{"formula": "F⁻-mediated splitting of InCl₂(H₂O)-NHIn(OH)₂(H₂O) (InN model cluster) at its In–N bond under aqueous conditions", "case": "explicit solvation by 3 further H2O, 1 mol dm⁻³ etchant, mechanism in which the metal first coordinates the new ligand", "xc": "ωB97M-V/SMD//B3LYP-D4", "remark": "this method missed its lab check; the metal has fewer neighbors than in many solids, so may react far more easily than its film; the metal may hold too few waters; ωB97M-V's barriers on metals are below measured ones; forms with a further bridge, which can be much lower, were left out", "Gibbs energy barrier at 25 °C (largest rise from the reactants or any minimum reached first) [kJ/mol]": 70.5, "log10 of the Eyring rate per bond in s⁻¹ (25 °C, 1 mol/L of etchant)": 0.4}
{"formula": "uncovered W(110) substrate", "case": "one impact of a neutral 5 eV Cl atom, normal incidence, impact line 0.87 Å from a top W atom and 0.84 Å from another W atom 2.1 Å below the top, slab at 0 K, at peak force on the projectile", "xc": "PBEsol on r2SCAN geometries", "remark": "not checked against measurements; one trajectory, not a mean", "potential energy (relative to the slab at rest and the projectile far away) [eV]": 1.63}
{"formula": "bare Cu(111)", "case": "one impact of a neutral 75 eV Ar atom, incident along the normal, aimed at a point 0.1 Å from the highest Cu atom, on a line that passes 0.10 Å from Cu at the top and 1.36 Å from Cu 2.1 Å below the top, slab at 0 K", "xc": "r2SCAN molecular dynamics", "remark": "the pseudopotentials make the closest collision's repulsion too high; one trajectory, not a mean", "kinetic energy of the atoms that stay (at the run's end, after 531 fs) [eV]": 7.92, "gain in potential energy (at the run's end, after 531 fs) [eV]": 11.56, "energy carried off by the damping that stands for the surrounding solid (at the run's end, after 531 fs) [eV]": 48.42}
{"formula": "A-type lanthanum(III) oxide", "case": "nitrogen–strontium defect pair (N_{O}–Sr_{La}), charge +3, spin 1/2, on the O site with 4 La at a mean 2.39 Å, about C1 symmetry, nucleus: O with 6 La at 2.60 to 2.80 Å, 3.23 Å from the atom with the most spin", "xc": "HSE06", "remark": "the sign means little, as η is near 1", "quadrupole coupling eQVzz/h of ¹⁷O [MHz]": 0.81, "field-gradient asymmetry η": 0.91}
{"formula": "OH-terminated bixbyite In₂O₃(111) with a bridging OH density of 3.4 nm⁻²", "case": "O atom (bonded to H and C, and to In of the surface; donating an H bond to O) of intact adsorbed HCOOH, adsorbed at an areal density of 0.56/nm²", "xc": "r2SCAN+rVV10", "remark": "at best metastable, as a reacted form is lower", "bond length O-H [Å]": 1.00, "bond length O-C [Å]": 1.45, "bond length O-In (to the surface) [Å]": 2.33, "hydrogen-bond length from H to its acceptor (donated to O) [Å]": 1.74, "height above the adsorbate-free surface's top heavy atom [Å]": 0.9}
{"formula": "Hf₀.₅Zr₀.₅O₂/SiO₂/Si(001)", "case": "Si atom (bonded to 1 O at 1.65 Å and 3 Si at 2.37 to 2.49 Å; 1.3 Å from the defect's centre; 0.4 Å into the Si from the Si/SiO2 interface at the channel's upper face) at an O vacancy (charge 0; 0.1 Å into the amorphous SiO2 from the Si/SiO2 interface at the channel's upper face) in a stack", "xc": "PBEsol ΔSCF on HSE06 geometries", "remark": "atoms' shifts narrowly missed their lab check; one small model of the interface; the frozen core made Si's shifts 12% too large in test molecules", "core-level Si 2p binding-energy shift (relative to the same atom without the defect) [eV]": -0.56, "initial-state part of the Si 2p shift (relative to the same atom without the defect) [eV]": -0.15, "final-state (screening) part of the Si 2p shift (relative to the same atom without the defect) [eV]": -0.41}
{"formula": "amorphous In-Ga-Zn-O (In:Ga:Zn = 2:3:1)", "case": "In atom (bonded to 6 O; 2.51 Å from the defect) at an O vacancy (charge 0; the missing O was bonded to 3 In; nearest metals In at 1.8 Å, In at 2.0 Å, In at 2.5 Å, Zn at 3.4 Å and Ga at 3.5 Å)", "xc": "r2SCAN", "remark": "not checked against measurements; a learned potential made the glass; with the core hole its sign may differ", "initial-state In 1s binding-energy shift (relative to its element's mean in the defect-free film) [eV]": 0.55, "initial-state In 1s binding-energy shift (relative to the same atom without the defect) [eV]": 0.52}
{"formula": "CuCl2(001)", "case": "ligand transfer Cl* + Sn(acac)2 → acac* + SnCl(acac), which hands acac to a top Cu atom (originally bonded to 4 Cl), 1.67 nm² cell", "xc": "rev-vdW-DF2//r2SCAN+rVV10", "remark": "r2SCAN+rVV10 missed its lab check on barriers; a lower magnetic state may exist; a lower path may exist; a spin crossing wasn't calculated; its electronic state is in doubt; no saddle was found; the gas is oxidised by the surface as it binds; the product has a lower form", "activation barrier (from the adsorbed state) [eV]": 3.69}
{"formula": "zinc-blende Si₀.₅Ge₀.₅", "case": "interstitial vanadium atom, an ordered alloy, charge +2, spin 3/2, about Td symmetry, nucleus: Ge with 4 Si at 2.40 to 2.46 Å and 1 V at 2.82 Å, 2.82 Å from the atom with the most spin, mean of 6 alike", "xc": "HSE06", "net spin on the atom (in its Voronoi cell) [electrons]": 0.052, "net s spin on the atom (in its PAW sphere) [electrons]": 0.001, "net p spin on the atom (in its PAW sphere) [electrons]": 0.024, "net d spin on the atom (in its PAW sphere) [electrons]": -0.001}
{"formula": "RuTi", "sg": "Pm3̄m", "case": "interstitial oxygen atom, energetically preferred site, O with 2 Ru and 4 Ti neighbors, H₂O as the O source, H₂ released", "xc": "r2SCAN+rVV10 on rescaled r2SCAN geometries", "remark": "not checked against measurements", "solution energy (without zero-point energy) [eV]": 0.84, "solution energy (with zero-point energy from r2SCAN) [eV]": 0.62}
{"formula": "disilicon dinitride oxide", "sg": "Cmc2₁", "case": "nickel incorporated on the silicon sublattice, charge -2, spin 1, about C1 symmetry, nucleus: Ni with 1 O at 1.88 Å and 3 N at 1.93 to 1.96 Å, part of the defect and with the most spin", "xc": "r2SCAN on HSE06 geometries", "remark": "transition-metal guests' couplings missed their lab check; much of the isotropic part may be the PAW potential's error; the orbital term is left out, and may be large", "isotropic ⁶¹Ni hyperfine coupling a [MHz]": 38.9}
{"formula": "clean Mo(100) surface after uptake of 1.3 Br atoms/nm²", "case": "reaction Br(g) → Br(surface), surface unit cell of 0.79 nm²", "xc": "r2SCAN+rVV10", "remark": "this method missed its lab check; a rebuilt layer, which a real surface needn't reach; r2SCAN+rVV10's magnetism here may be an artefact", "mean reaction energy (from zero up to this coverage) [eV]": -4.43}
{"formula": "magnesium-doped 4H-SiC (P6_3mc) with [Mg_Si] = 7.6×10²⁰ cm⁻³ (1.56% of that sublattice)", "case": "charge-neutral periodic doping, quasicubic site bonded to 4 carbon atoms, cell fixed to the undoped r2SCAN lattice, dopant site symmetry 3m, no spin-orbit interaction", "xc": "LAK on r2SCAN geometries", "remark": "not checked against measurements; another form is close in energy, and other methods may prefer it", "magnetic moment per dopant [μB]": 2, "magnetic moment on Mg [μB]": 0.05, "magnetic moment on Mg's neighbors [μB]": 0.68}
{"formula": "hydroxylated wurtzite ZnO(0001), with 5.6 bridging OH per nm²", "case": "surface Zn atom (bonded to 4 O, and to N of the adsorbate; 1.1 Å below the adsorbate-free surface's top heavy atom) beside the adsorbed product of the step O-H* + Sn(iPr)(NMe2)3 → O-Sn(iPr)(NMe2)2* + HNMe2, coverage 0.92 per nm²", "xc": "r2SCAN ΔSCF on r2SCAN+rVV10 geometries", "remark": "its lab check passed, but had no case like this; the slab has an unscreened polarization field; the slab's own field lowers the top's lines by roughly 0.2 eV against the substrate's; its calibration, in a metal, may not carry over; the product may have lower forms", "core-level Zn 2p3/2 binding energy (from the vacuum level of the adsorbate-free surface, calibrated to one measured line) [eV]": 1023.98}
{"formula": "tantalum metal", "sg": "Im3̄m", "case": "vacancy-assisted diffusion of substitutional germanium on tantalum sites, path: the lowest for long-range travel", "xc": "PBEsol", "remark": "this method missed its lab check", "migration barrier at a hydrostatic volume change of -1.5% [eV]": 0.833, "migration barrier at a hydrostatic volume change of +1.5% [eV]": 0.816, "migration barrier at -2% biaxial strain in the (110) plane in the most favourable orientation [eV]": 0.746, "migration barrier at +2% biaxial strain in the (110) plane in the most favourable orientation [eV]": 0.711, "migration barrier at -1% strain under uniaxial stress along [100] in the most favourable orientation [eV]": 0.826, "migration barrier at +1% strain under uniaxial stress along [100] in the most favourable orientation [eV]": 0.827}
{"formula": "amorphous In-Zn-O with In:Zn = 2:1", "case": "O atom (bonded to 4 In at 2.13 to 2.41 Å) (the higher in coupling of 2 such), pristine, quenched model 7", "xc": "LAK on r2SCAN geometries", "remark": "such values missed their lab check; a learned potential made the glass", "quadrupole coupling C_Q of ¹⁷O [MHz]": 1.74}
{"formula": "a shorted capacitor of polar (Pca21) HfO2 (001) between IrAl(110) electrodes", "case": "8 cation planes thick, CsCl-type IrAl strained to fit the film, abrupt single-domain model, polarization counted from cubic fluorite, polarized from bottom to top, with one O moved from the film's outermost layer into the electrode at the top interface, one per 79 Å², neutral cell, planes counted from the interface that the polarization points away from", "xc": "r2SCAN+rVV10", "remark": "not checked against measurements", "density of states at the Fermi level in cation plane 7 [per eV per cation]": 0.0038, "density of states at the Fermi level in cation plane 8 [per eV per cation]": 0.078}
{"formula": "a parallel bilayer of CdI2-type ZnCl2 on GaS in AbbA BcA stacking", "case": "sites lettered from the bottom, anions in capitals, strained to a common lattice", "xc": "HSE06 on r2SCAN+rVV10 geometries", "remark": "not checked against measurements", "calculated band gap [eV]": 3.26}
{"formula": "reaction IrCp(CO)2* → IrCp(CO)* + CO* on Ir(211)", "xc": "harmonic transition-state theory on rev-vdW-DF2", "remark": "this method missed its lab check on barriers; an adsorbate's ring lies on the surface, and has nearly left its metal; it probably has a faster way to split", "log10 of the backward rate constant in s⁻¹ (300 °C, per site at unit coverages)": 6.1}
{"formula": "clean (1̄11) face of HfO₂ in the monoclinic phase", "case": "W atom (in F5W; bonded to 5 F, and to 2 O of the surface) of the adsorbed product of the step WF6 → WF5* + F*, adsorbed at an areal density of 0.76/nm²", "xc": "r2SCAN ΔSCF on r2SCAN+rVV10 geometries", "remark": "not checked against measurements; the product may have lower forms; less sure, as electrons probably drifted into a level that the hole pulls down; less sure for a transition metal in a compound", "core-level W 4f7/2 binding-energy shift (relative to W bonded to 6 F in gaseous WF6) [eV]": -3.43, "final-state (screening) part of the W 4f7/2 shift (relative to W bonded to 6 F in gaseous WF6) [eV]": -2.24}
{"formula": "aqueous H₂F₃⁻ cleavage of the Si-O bond of Si(OH)₂-O in a Si(OH)₂O(SiH₂O)₄ ring cluster for SiO₂", "case": "associative pathway, 3 additional explicit waters, etchant concentration 1 mol/L", "xc": "ωB97M-V/C-PCM//B3LYP-D4", "remark": "this method missed its lab check", "Gibbs energy barrier at 25 °C (largest rise from the reactants or any minimum reached first) [kJ/mol]": 44.0, "log10 of the Eyring rate per bond in s⁻¹ (25 °C, 1 mol/L of etchant)": 5.1}
{"formula": "the aqueous cleavage of the W-O bond of WO2(OH)-OWO2OH (a cluster model of WO3) by HF", "case": "1 further explicit water, etchant at 1 mol/L, a path on which the metal first binds the new group", "xc": "ωB97M-V/SMD//B3LYP-D4", "remark": "this method missed its lab check; includes the metal's uptake of water; the metal may hold too few waters; forms with a further bridge, which can be much lower, were left out", "Gibbs energy of the reactant complex relative to the separated reactants (25 °C) [kJ/mol]": 16.0, "Gibbs energy of the first transition state relative to the separated reactants (W-F forms and H transfer, 25 °C) [kJ/mol]": 21.2, "Gibbs energy of the intermediate relative to the separated reactants (with the bond whole and a new group other than water on the metal, 25 °C) [kJ/mol]": -38.0, "Gibbs energy of the product complex relative to the separated reactants (25 °C) [kJ/mol]": 3.6}
{"formula": "aluminium nitride", "case": "scandium–vacancy defect pair (Sc_{Al}–V_{Al}), charge 0, spin 3/2, about Cs symmetry, nucleus: Al with 4 N at 1.87 to 1.89 Å, 1.87 Å from the atom with the most spin, mean of 2 alike, the lower in isotropic coupling's size of 2 such", "xc": "PBEsol on HSE06 geometries", "remark": "the isotropic part lacks core polarization", "isotropic ²⁷Al hyperfine coupling a [MHz]": -7.39, "axial ²⁷Al hyperfine coupling b (A∥ = a + 2b) [MHz]": 0.35}
{"formula": "beta-gallia", "sg": "C2/m", "case": "sulfur incorporated on the oxygen sublattice, O sublattice position coordinated by 3 Ga atoms, mean separation 1.91 Å, total spin magnetization 1 μB (charge state +3), 0 μB (charge state +2)", "xc": "DD-r2SCAN", "remark": "one charge is never the lowest (negative U); such values missed their lab check", "vertical emission energy if radiative (electron capture at charge +3) [eV]": 3.04, "vertical photoionization energy (electron release from charge +2) [eV]": 5.50}